Computed values

We ran LDA on arsenic substituting for phosphorus (As_{P}) (next to 2 Ga and 2 In) in In₃Ga₅P₂Sb₆ in No. 25 (1-in-4 replacement) (remark: doubtful: it includes the strain energy of another functional's geometry) and found that its substitution energy is -0.07 eV. We ran HSE06 on the (100) surface plane of strontium selenite in No. 62 (slab thickness = 12.5 Å) and found that its theoretical minimum direct band gap is 5.309 eV. We ran TASK on the (110) surface of KHS in Pmc21 (4.1 Å film) (remark: doubtful: the result may have an error that comes from the set-up or the analysis) and found that its theoretical minimum direct band gap is 4.304 eV. We ran LDA on cadmium substituting for silver (Cd_{Ag}) (14-fold site) in Ca₂ScAg₃ in No. 123 (1-in-12 replacement) and found that its near-Fermi-level density of states (DOS, window half-width ≈ 0.4 eV) is 0.763 states/eV per atom. We ran r2SCAN on Pd12AgSn3 in P4/mmm and found that its lattice parameter a is 4.006 angstrom and its c-axis lattice parameter is 15.84 angstrom. When Cu₂HgSiS₂Te₂ in No. 1 is calculated with HSE06, the average volume per atom is 23.5 A^3/atom. We ran AM05 on a neutral missing oxygen atom (v_{O}) (site 4 of 8) in ordered W₀.₇₅Mo₀.₂₅O₂ in No. 8 (36-site supercell, all Δμ = 0 relative to the elemental phases) (remark: doubtful: it includes the strain energy of another functional's geometry) and found that its ΔE_f is 5.19 eV. When Nb substituting for Mo in Mo6GaSi in Pm-3 (1 in 24) is calculated with HSE06, the near-Fermi-level density of states (DOS, window half-width ≈ 0.4 eV) is 0.380 states/eV per atom.